Calculations on the second intermediate in the aqueous oxidation of the Ga-P bond of Ga(OH)2(H2O)-PH2 (a cluster model of GaP) by H2O2 with H3O⁺ (3 further explicit waters, etchant at 1 mol/L, its parts already together, multistep oxidation; at this point: with the bond whole and a new group other than water on the metal) with B3LYP-D4/C-PCM yield a Ga–P_LG distance (LG: leaving group) of 2.568 Å. With B3LYP-D4/C-PCM, we obtain for the first saddle point on the reaction path for Ga–P bond rupture by HF in water-solvated Ga(OH)2(H2O)-PH2 (cluster model for GaP) (3 further explicit waters, etchant at 1 mol/L, direct path with no adduct; at this point: H transfer) a Ga–P_LG distance (LG: leaving group) of 2.364 Å and an imaginary frequency magnitude of 807 1/cm. Calculations on intermediate 2 for H2O2 oxidation of the Ga-P bond of Ga(OH)2(H2O)-PH2 (GaP cluster model) in aqueous solution (2 further explicit waters, etchant at 1 mol/L, multistep oxidation; at this point: with the bond whole and a new group other than water on the metal) with B3LYP-D4/C-PCM yield a Ga–P_LG distance (LG: leaving group) of 2.609 Å.